Q: What does HLE17 give for AlAs3Ga4N2 (C2) (under an applied pressure of 4 GPa)?
A: The computed bandgap energy is 0.8 eV.

Q: What does r2SCAN give for ZnSe (zinc(II) selenide) (R3m)?
A: The computed direct band gap is 1.891 eV.
Experiment gives ZnSe (cubic, F-43m) a band gap of 2.8 eV.

Task: estimate the optB88-vdW result for Ni8Pd (I4/mmm).
Answer: DOS within ~0.2 eV of EF 1.666 states/eV per atom, DOS spin polarization near EF -79.34 % and max. atomic spin moment ms 0.638 μB

Q: What does PBEsol give for Br5K2Ni (I4mm)?
A: The magnetization M is 0.1 μ_B/atom.

Task: estimate the GW (G0W0@PBE) result for Ba2BeN2 (I4/mmm) (under uniaxial strain of -0.75% in the [100] direction).
Answer: computed bandgap energy 1.6 eV

Task: estimate the rVV10 result for Sb2Se2Te (R3m).
Answer: E_f -0.2 eV per atom

Task: estimate the HLE17 result for Al2GaN4Sc (Cmmm).
Answer: electron band mass 0.66 m_0

Task: estimate the GW (G0W0@r2SCAN) result for AlTaO4 (C2/m).
Answer: computed bandgap energy 6.4 eV

Task: estimate the PET-OMat-S+D3(BJ) (machine-learned potential) result for Al3AsGaSb3 (R3m) (under uniaxial strain of +1.5% in the [1-100] direction).
Answer: min. optical phonon freq. at Γ (imag. as negative) 36.53 1/cm

Task: estimate the PBEsol result for TiRu2Al3 (Pm).
Answer: DOS within ~0.2 eV of EF 0.428 states/eV per atom, Voigt–Reuss–Hill shear modulus 72.63 GPa, VRH Young's modulus 187.6 GPa, direction-averaged ωp 2.756 eV, orientation-averaged ρλ product 24.43 10⁻¹⁶ Ω m² and Poisson's ratio (Hill) 0.291

Q: What does MACE-MPA-0 (machine-learned potential) give for Mg3Mn3Se4Te2 (P3m1) (remark: not the ground state)?
A: The E_f is -0.7 eV per atom.

Q: What does PBEsol give for Hf4VMo3Ga4 (I-42m)?
A: The E_f is -0.4 eV per atom.

Q: What does N12 give for Na2HgTe2 (I4/mmm) (remark: doubtful)?
A: The orientationally averaged electronic relative permittivity εr,∞ is 5.154 and the directionally averaged long-wavelength refractive index is 2.270.

Q: What does r2SCAN give for ordered CaS0.5Se0.5 (R-3m) (under uniaxial strain of -1.5% in the [0001] direction)?
A: The volume per atom is 25 Å³ per atom.

Task: estimate the HSE06 result for Hf2SSe5Zr (P3m1) (under an applied pressure of 1 GPa).
Answer: computed bandgap energy 1.0 eV

Task: estimate the PBEsol result for alpha-Bi2O3 (P21/c) (+1.6% biaxial strain in the (001) plane) (remark: without LO-TO splitting).
Answer: highest phonon wavenumber at q = 0 (without LO–TO splitting) 521 1/cm

Q: What does rev-vdW-DF2 give for Ti6HfNb2In3 (Cmmm) (-2.4% biaxial strain in the (001) plane)?
A: The DOS within ~0.4 eV of EF is 1.149 states/eV per atom.

Q: What does PBEsol give for C4Mo2TaW (Pmm2)?
A: The min. optical phonon freq. at Γ (imag. as negative) is 165.8 1/cm, the λep is 0.349 and the electronic mean free path at T = 300 K is 8.007 nm.

Task: estimate the HSE06 result for CsOsF6 (cesium hexafluoroosmate(V)) (R-3) (under uniaxial strain of +1.5% in the [1-100] direction).
Answer: magnetization M 0.4 μ_B/atom

Task: estimate the PBEsol result for CoMo3Rh2 (P-6m2) (under an applied pressure of 2 GPa) (remark: without LO-TO splitting).
Answer: highest phonon wavenumber at q = 0 (without LO–TO splitting) 246 1/cm

Q: What does r2SCAN+D3(BJ)-ATM give for HgSeTe3Zn3 (Pmm2) (+3.38% shear deformation between [100] and [010])?
A: The computed bandgap energy is 0.8 eV.

Task: estimate the PBEsol result for YVOSe2 (C2/m).
Answer: DOS within ~0.2 eV of EF 0.732 states/eV per atom, DOS spin polarization near EF 96.71 % and max. atomic spin moment ms 1.753 μB

Q: What does Stillinger-Weber (force field) give for Hg4CdSe2Te3 (Imm2) (+1% biaxial strain in the (010) plane)?
A: The volume per atom is 32 Å³ per atom.

Q: What does PBEsol give for HfSc2Te4 (Cmmm) (ε_biax = -1% in the (001) plane)?
A: The DOS within ~0.2 eV of EF is 0.555 states/eV per atom, the strain energy is 1.969 meV per atom and the average in-plane normal stress (+ tensile, − compressive) is -1.204 GPa.

Q: What does PET-OMAD-S (machine-learned potential) give for Hf2N6NbTi3 (P-6m2)?
A: The elastic stiffness coefficient c44 is 116.8 GPa, the Poisson's ratio (Hill) is 0.265, the polycrystalline P-wave velocity is 6.968 km/s, the aggregate shear-wave velocity VS is 3.939 km/s and the elastic-constant Debye temperature TD is 602.1 K.

Q: What does r2SCAN give for Ni2Zr (Fd-3m)?
A: The E_f is -0.4 eV per atom.

Task: estimate the AM05 result for CdCuPd2 (Fm-3m).
Answer: computed bandgap energy 0.0 eV

Q: What does PBEsol give for PbS2Se2Sn3 (C2/m)?
A: The E_f is -0.5 eV per atom.

Q: What does r2SCAN give for ordered GaP0.25Sb0.75 (Cm) (ε_biax = -2.4% in the (001) plane)?
A: The longest center-to-vertex distance in the Ga coordination polyhedron is 2.662 Å and the ε⊥ (normal to the (001) plane) is 1.647 %.

Q: What does PBEsol give for Ag2B2SeTe3 (C2) (+1.5% biaxial strain in the (001) plane)?
A: The strain energy is 2.820 meV per atom and the average in-plane normal stress (+ tensile, − compressive) is 1.304 GPa.

Task: estimate the WC result for IrRbS2 (R-3m).
Answer: E_f -0.8 eV per atom

Task: estimate the MN15-L result for AsKLi6O6 (R-3m).
Answer: electron band mass 0.47 m_0